DFT results

1. As₂Ba₃O₈ in R3̄m, No. 166, mobile holes (h⁺): HSE06 + spin-orbit coupling highest power factor normalised by the relaxation time at 300 K 12 ×10¹⁰ W/(m K² s), highest power factor normalised by the relaxation time at 600 K 16 ×10¹⁰ W/(m K² s), highest power factor normalised by the relaxation time at 900 K 16 ×10¹⁰ W/(m K² s)
2. Fe2P-type GePd₂, mobile holes (h⁺): r²SCAN + spin-orbit coupling (remark: The undoped crystal's own electrons and holes change the coefficient by 10 μV/K or more up to 10²¹ per cm³ at 300 K, up to 10²¹ at 600 K and up to 10²¹ at 900 K, and the second set's often at heavier doping and lower temperature too. Those values hang on the overlap, and on giving electrons and holes the same relaxation time. HSE06 gives these bands no gap) highest power factor normalised by the relaxation time at 300 K 0.58 ×10¹⁰ W/(m K² s), highest power factor normalised by the relaxation time at 600 K 2.2 ×10¹⁰ W/(m K² s), highest power factor normalised by the relaxation time at 900 K 4.5 ×10¹⁰ W/(m K² s)